Formula & Symmetry & Case & Functional & Remark & Result \\
\hline
6L MoS2 stacked AbA CaC AbA CaC AbA BcB & - & stacking written from the bottom layer up, anion sites capitalized & optB86b-vdW & not checked against measurements & lattice constant (fixed at the lone layer's) 3.161 Å; electrostatic potential step (vacuum above minus below) -59.4 mV; out-of-plane 2D polarization (positive upward) -0.526 pC/m \\
interstitial H in amorphous In2O3 (in cells of 150 atoms) & - & q = +1, O–H group with O–In = 2.16, 2.20, 2.56 Å and H···O = 2.31 Å to the next O & DFT (r2SCAN) & a learned potential made the glass; this method's wavenumbers just missed their lab check & harmonic O-H stretch wavenumber 3680 cm-1; O-H bond length 0.969 Å; Bader charge of H 0.56 e \\
adsorbed Co monomer on a pseudomorphic Pd double layer on Ru(0001) & - & - & transition-state theory on PBEsol with r2SCAN+rVV10's prefactor & not checked against measurements; the added element's arrangement is assumed; only a scale, as the barrier is under 3 kT & rate per path of hopping in the easiest direction (250 °C) 9.5e+10 s⁻¹; rate per path of hopping in the easiest direction (400 °C) 1.7e+11 s⁻¹ \\
the reaction Al(CH3)2Cl* → Al(CH3)2* + Cl* on Al/Co-terminated CoAl(110) precovered with 6.6 CO per nm² & - & 0.91 nm² cell & harmonic transition-state theory on optB88-vdW//rev-vdW-DF2 & the same calculation in rev-vdW-DF2 missed its lab check on clean surfaces' barriers; any barrier to entering the layer is left out; may be too fast, as any rise to the separated fragments isn't counted & log10 of the reaction probability per collision from the gas (300 °C, if the layer doesn't block it) -1.9 \\
H3O⁺-assisted hydrolysis of Si(OH)3–CH3 (a cluster mimicking low-k organosilica) at the Si–C bond in water & - & dissociative route in 1 M etchant with 2 extra explicit solvent waters & LC-ωPBE-D3(BJ)/SMD//B3LYP-D4 & this method missed its lab check; the change with temperature is unreliable; probably too high, as the hydronium must stay beside the bond & log10 of the Eyring rate per bond in s⁻¹ (80 °C, 1 mol/L of etchant) -13.0; log10 of the Eyring rate per bond in s⁻¹ (160 °C, 1 mol/L of etchant) -9.7 \\
wurtzite GaN & P63mc & interstitial Au, charge +2, spin 1/2, about Cs symmetry, nucleus: Au with 2 N at 1.90 to 2.08 Å and 2 Ga at 2.33 to 2.42 Å, part of the defect, 1.9 Å from the atom with the most spin & hybrid DFT (HSE06) & transition-metal guests' couplings missed their lab check; the orbital term is left out, and may be large & isotropic ¹⁹⁷Au hyperfine coupling a -66.5 MHz; axial ¹⁹⁷Au hyperfine coupling b (A∥ = a + 2b) -5.52 MHz \\
the gas-phase protolysis Hf(CH3O)I3 + CH3OH → Hf(CH3O)2I2 + HI & - & - & ωB97M-V//ωB97X-D3(BJ) & this method missed its lab check on transition metals' reaction enthalpies & reaction enthalpy at 298 K -12.9 kJ/mol; Gibbs energy of reaction at 100 °C and 1 bar -11.3 kJ/mol; Gibbs energy of reaction at 200 °C and 1 bar -10.6 kJ/mol; Gibbs energy of reaction at 300 °C and 1 bar -10.0 kJ/mol; Gibbs energy of reaction at 400 °C and 1 bar -9.4 kJ/mol \\
P21/c monoclinic phase of HfO2 with Si dopants on 3.12% of cation sites and Sn co-dopants on 3.12% & - & cell and ions relaxed to zero stress, single Hf30SiSnO64 SQS cell & r2SCAN+rVV10 & - & mean bond length of Si 1.790 Å; mean bond length of Sn 2.092 Å \\
gaseous WCp & - & name: (cyclopentadienyl)tungsten & G0W0@ωB97X-D3(BJ)//ωB97X-D3(BJ) & not checked against measurements; a ground state's spin is unsure; a structure keeps a stray imaginary mode & binding energy of occupied level 13 (counted from the highest, with levels of like energy grouped) 17.9 eV; binding energy of occupied level 14 (counted from the highest, with levels of like energy grouped) 18.4 eV; binding energy of occupied level 15 (counted from the highest, with levels of like energy grouped) 22.9 eV; binding energy of occupied level 16 (counted from the highest, with levels of like energy grouped) 27.3 eV \\
half-monolayer (2×1) phase of O in triply coordinated sites on W(110) & - & C atom (in C2H5; bonded to 2 H and C, and to 2 W of the surface) of the adsorbed product of the step ZnEt2 → ZnEt* + Et*, surface coverage 0.88 nm⁻² & RPBE ΔSCF on r2SCAN+rVV10 geometries & its lab check passed, but had no case like this; the product may have lower forms & core-level C 1s binding energy (from the Fermi level, calibrated to one measured line) 283.78 eV \\
cubic boron arsenide & - & As-site vacancy neighboring a H interstitial defect, charge +1, C3v symmetry, local vibrational mode: the highest of 3 found about its light atoms, mainly a stretch of B-H & DFT (r2SCAN) & - & anharmonic fundamental wavenumber (along this mode alone) 2333 cm-1; anharmonic first-overtone wavenumber 4507 cm-1; anharmonic fundamental wavenumber (with D in place of H) 1745 cm-1; anharmonic H/D wavenumber ratio 1.337; anharmonic change of the wavenumber (from the harmonic one) -5.5 % \\
ruthenium aluminide (RuAl) & Pm-3m & complex of two manganese atoms replacing two aluminum atoms, CsCl-type structure, 108-site supercell, pair separation 3.02 Å (ideal site separation 2.98 Å), 4 shared host neighbours, parallel moments & DFT (r2SCAN) & - & magnetic moment of Mn 3.12 μB \\
Hf0.5Zr0.5O2:Ga (Pca2₁, 12.5% cation-site substitution, 3.12% of O sites vacant for charge balance) & - & (001) film, in-plane biaxial strain +2%, a single quasi-random Hf14Zr14Ga4O62 configuration, best (lowest) unconstrained path found for reversing P in 32 f.u. & HSE06 on r2SCAN+rVV10 geometries & the polar phase is strongly distorted & theoretical band gap (at the transition state) 5.43 eV \\
Zr2Al2O7 (amorphous) & - & reaction Al-O + HCl → Al-Cl + H-O of one molecule with one Al-O bond, at one 1.85 Å bond picked for a low transition state, with the attacked Al bonded to 5 O, and the leaving O to 1 Al and 3 Zr at angles of 91°, 101° and 110° to the bond, in the product & r2SCAN+rVV10 & a learned potential made the glass; other bonds change too; the molecule falls apart with no barrier; the attacked bond doesn't fully break & distance from the attacked Al to the leaving O 1.95 Å; distance from the attacked Al to the molecule's Cl 2.63 Å; distance from the molecule's Cl to the transferred H 2.01 Å; distance from the leaving O to the transferred H 0.99 Å \\
gas-phase reaction AlF3 + PH3 → Al(PH2)F2 + HF & - & - & ωB97X-D3(BJ) & - & Al-F distance (reacting bond in the first reactant) 1.64 Å; Al-F Mayer bond order (reacting bond in the first reactant) 1.15; Hirshfeld charge on the Al in the first reactant 0.86 e; H-P distance (reacting bond in the second reactant) 1.42 Å; H-P Mayer bond order (reacting bond in the second reactant) 0.98 \\
bare TiN(100) & - & reaction InMe3 → InMe2* + Me* (dissociative adsorption), 1.16 nm² cell & r2SCAN+rVV10 & not checked against measurements & adsorption energy before reaction (negative if bound) -1.48 eV; reaction energy (from the separated reactants to the product) -0.95 eV; reaction energy (from the separated reactants to the product, at the best site found) -1.18 eV \\